DFT results

Within Meep, on r2SCAN with the gap of HSE06, hexagonal Ni2MnS3 [#194] (gap: HSE06) is found to have a two-pitch best-focus delta of the mask of 7.9 nm and a dense-line contrast of the mask of 99.8 %.